When monoclinic Gd<sub>3</sub>BiO<sub>3</sub> in C2/m, no. 12 is calculated with r2SCAN meta-GGA, the density is 8.81 g/cm³, the energy above competing phases is 9 meV/atom and the cohesive energy is 6.23 eV/atom. When LiPO2F2 in P-421m is calculated with rev-vdW-DF2, the density is 2.24 g/cm³.